Simulation summary

Within r2SCAN+rVV10, h-BN-like bulk Zn0.67Mg0.33O (layers kept flat) with 8.33% of the cations replaced by Li and 4.17% of the O atoms removed for charge compensation (stress-free, one quasi-random Zn28Mg16Li4O46 cell) is found to have an average QTAIM atomic charge of Zn of 1.29 e, an average QTAIM atomic charge of Mg of 1.74 e, an average QTAIM atomic charge of Li of 0.89 e and an average QTAIM atomic charge of O of -1.47 e.
h-BN-like bulk Zn0.67Mg0.33O (layers kept flat) with 8.33% of the cations replaced by Na and 4.17% of the O atoms removed for charge compensation (stress-free, one quasi-random Zn28Mg16Na4O46 cell) was studied in r2SCAN+rVV10, where its average QTAIM atomic charge of Zn equals 1.29 e, its average QTAIM atomic charge of Mg equals 1.74 e, its average QTAIM atomic charge of Na equals 0.84 e and its average QTAIM atomic charge of O equals -1.46 e.